DFT results

Q: What does r2SCAN meta-GGA give for a BaCdOS(105) slab in No. 119?
A: The surface energy is 0.6 J/m^2.

Q: What does r2SCAN meta-GGA give for a BaK3Nb4O12(411) slab in No. 229?
A: The surface energy is 1.0 J/m^2.

Q: What does r2SCAN+U+rVV10 give for a CdGeMnO4(121) slab in No. 62?
A: The surface energy is 1.2 J/m^2.

Q: What does r2SCAN+rVV10 give for a Br4RbTl(112) slab in No. 88?
A: The surface energy is 0.2 J/m^2.

Task: estimate the r2SCAN meta-GGA result for a GaGeMn4(11-24) slab in No. 187.
Answer: surface energy 1.4 J/m^2

Q: What does r2SCAN meta-GGA give for a 2H-chromium disulfide(0001) slab?
A: The surface energy is 0.0 J/m^2.

Q: What does r2SCAN meta-GGA give for the (101) surface of Mg2AsBr in I-42d (remark: perhaps lowered by a distortion)?
A: The surface energy is 0.5 J/m^2.

Q: What does r2SCAN meta-GGA give for the (011) surface of Zr3N in Pnma?
A: The surface energy is 2.1 J/m^2.

Q: What does r2SCAN meta-GGA give for a Hf5MnSb3(21-30) slab in No. 193 (remark: perhaps lowered by a distortion)?
A: The surface energy is 1.1 J/m^2.

Q: What does r2SCAN meta-GGA give for a FeO6RuSr2(11-1) slab in No. 12 (remark: may be polar)?
A: The surface energy is 1.2 J/m^2.

Q: What does r2SCAN meta-GGA give for a C2N7Nb3Zr6(10-11) slab in No. 187?
A: The surface energy is 2.3 J/m^2.

Task: estimate the r2SCAN meta-GGA result for the (120) surface of V2P (divanadium phosphide) in No. 58.
Answer: surface energy 2.4 J/m^2

Q: What does r2SCAN meta-GGA give for the (015) surface of VMo in Imma?
A: The surface energy is 3.2 J/m^2.

Q: What does r2SCAN meta-GGA give for the (10-14) surface of Ag4TaSb3O12 in R3m (remark: may be polar)?
A: The surface energy is 1.3 J/m^2.

Q: What does r2SCAN+rVV10 give for the (211) surface of HgGeSb2 in I-42d?
A: The surface energy is 0.5 J/m^2.

Task: estimate the r2SCAN meta-GGA result for the (210) surface of Zr4MnSi in P4/mcc.
Answer: surface energy 2.0 J/m^2

Q: What does r2SCAN+rVV10 give for an ordered InSb0.5As0.5(10-10) slab in No. 156?
A: The surface energy is 0.5 J/m^2.

Task: estimate the r2SCAN+rVV10 result for a Br4NaTl(011) slab in No. 14.
Answer: surface energy 0.1 J/m^2

Q: What does r2SCAN meta-GGA give for a GaHgMn2(111) slab in No. 123?
A: The surface energy is 1.0 J/m^2.

Q: What does r2SCAN meta-GGA give for an As3Fe4GeLi4(001) slab in No. 99?
A: The surface energy is 0.4 J/m^2.

Task: estimate the r2SCAN+rVV10 result for the (0001) surface of NiTe2 (nickel ditelluride) in No. 166 (treated as non-magnetic).
Answer: surface energy 0.3 J/m^2

Q: What does r2SCAN meta-GGA give for the (110) surface of Fe2TiSb in Fm-3m?
A: The surface energy is 1.5 J/m^2.

Task: estimate the r2SCAN meta-GGA result for a CoCuGe2Pd2(112) slab in No. 31 (treated as non-magnetic).
Answer: surface energy 1.3 J/m^2

Task: estimate the r2SCAN meta-GGA result for a Co9NbTa2(02-21) slab in No. 166.
Answer: surface energy 2.6 J/m^2

Q: What does r2SCAN+rVV10 give for a CsFMoO3(001) slab in No. 100?
A: The surface energy is 0.4 J/m^2.

Q: What does r2SCAN meta-GGA give for the (11-2) surface of V2O5 in Cc?
A: The surface energy is 0.3 J/m^2.

Task: estimate the r2SCAN+rVV10 result for a Bi2CdInRb(201) slab in No. 11.
Answer: surface energy 0.4 J/m^2

Q: What does r2SCAN meta-GGA give for a Ba3O9Sc4(10-12) slab in No. 163?
A: The surface energy is 1.1 J/m^2.

Q: What does r2SCAN meta-GGA give for an In3Rh2Zr3(11-21) slab in No. 189?
A: The surface energy is 1.5 J/m^2.

Task: estimate the r2SCAN meta-GGA result for a CoMg3MnNi(111) slab in No. 216.
Answer: surface energy 1.2 J/m^2

Q: What does r2SCAN meta-GGA give for a B22C4Si3(11-1) slab in No. 1 (remark: may be polar)?
A: The surface energy is 2.8 J/m^2.

Task: estimate the r2SCAN meta-GGA result for the (010) surface of LiAlTe2 (lithium aluminum telluride) in No. 33.
Answer: surface energy 0.3 J/m^2